compound & case & theory & remark & dTS(Mo-C), breaking bond [Å] & imaginary frequency of the transition state (magnitude, rigid slab) [cm^-1] & net adsorbate charge at the transition state from Bader analysis [e] & zero-point energy contribution to the forward activation barrier [eV] \\
\hline
dissociation of adsorbed MoO2(acac) into adsorbed MoO2 and adsorbed acetylacetonate on the (110) surface of Mo & acac: acetylacetonate & rev-vdW-DF2 & the barrier may be too low, as DFT didn't follow the whole path; an earlier saddle may be higher & 3.12 & 40 & -2.56 & 0.04 \\